Formula & System & Theory & QTAIM charge of the reacting W atom at the transition state [e] & QTAIM charge of the reacting C atom at the transition state [e] & QTAIM charge of the reacting H atom at the transition state [e] \\
\hline
bare W(110) & reaction CoCp(CO)2 → C7H4CoO2* + H* (by C-H scission; CoCp(CO)2 = dicarbonyl(cyclopentadienyl)cobalt), 1.13 nm² cell & r²SCAN+rVV10 & 0.27 & -0.34 & -0.09 \\